A15 Zr3Au by revTPSS => ΔEf -0.4 eV/atom
MgS (space group F-43m) by B3LYP => ΔEf -1.8 eV/atom; vs observed: MgS (rock-salt, Fm-3m): formation enthalpy = -1.82 eV/atom (298 K)
Ta4AlC3 (space group P63/mmc, #194) by rVV10 => ΔEf -0.4 eV/atom
scandium aluminate perovskite (space group Pnma, #62) by r²SCAN+rVV10 => ΔEf -3.6 eV/atom